First-principles data

Q: What does r2SCAN+rVV10 give for hexagonal CuK4RbAs2 (space group #194)?
A: The Vzz at the Rb nucleus is 3.22 ×10²¹ V/m², the asymmetry parameter of the electric field gradient at Rb is 0.00, the absolute value of eQV_zz/h at the rubidium nucleus is 10.4 MHz, the frequency of the uppermost Rb NQR line is 5.19 MHz, the Vzz at the Cu nucleus is -9.47 ×10²¹ V/m² and the asymmetry parameter of the electric field gradient at Cu is 0.00.

Q: What does DFT (r2SCAN) give for Hf2TiNi9 (space group P4/mmm)?
A: The ħω_p is 2.12 eV, the Fermi-surface rms average of vF is 3.56 ×10⁵ m/s, the ρ0λ product is 51.1 ×10⁻¹⁶ Ω m², the lowest Drude plasma frequency is 1.59 eV, the highest plasma frequency ωp in any direction is 2.34 eV and the figure of merit ρλ along the optimal transport axis is 44.5 ×10⁻¹⁶ Ω m².